PBEsol run on Ba4Ge3O10 (I4/mmm) (remark: without LO-TO splitting) finished: maximum zone-center phonon frequency (no LO-TO splitting) = 592 1/cm